DFT results

Sc2MgGa2 (P4/mbm), partner: GaN(10-10), face: (2 1 1) by r2SCAN with HSE06's edges -> Schottky barrier height for electrons φBn at the GaN(10−10) contact, calculated with r2SCAN and HSE06 band-edge positions 0.77 eV, Schottky barrier height for holes φBp at the GaN(10−10) contact, calculated with r2SCAN and HSE06 band-edge positions 2.43 eV
niobium hemicarbide (Nb2C) (Pnma, No. 62) by r2SCAN with HSE06's edges -> Schottky barrier height for electrons φBn at the GaN(10−10) contact, calculated with r2SCAN and HSE06 band-edge positions 1.32 eV, Schottky barrier height for holes φBp at the GaN(10−10) contact, calculated with r2SCAN and HSE06 band-edge positions 1.88 eV